First-principles data

[r²SCAN] Cs2RbNbOF5 (I4mm): atomic volume = 20.8 Å^3/atom
[HSE] Ge2SiN4 (I-42d), +1% uniaxial strain along [001]: absorption edge at α = 10 μm⁻¹ = 5.967 eV, power reflection coefficient at 589 nm = 12.85 %, refractive index at 589 nm = 2.118, optical extinction coefficient at a wavelength of 589 nm = 0.000, refractive index at 193 nm = 2.649, optical extinction coefficient at a wavelength of 193 nm = 0.253
[mBEEF] CsHSb2MoO9 (P2_1/c) (remark: doubtful: it includes the strain energy of another functional's geometry): E_form = -1.73 eV per atom
[r²SCAN] Ag2AuCu5 (Immm): calculated density = 11.03 g/cm³, nearest-neighbor distance averaged over all atoms = 2.636 Å, a-axis length = 7.444 Å, unit cell dimension b = 7.629 Å, lattice parameter c = 7.747 Å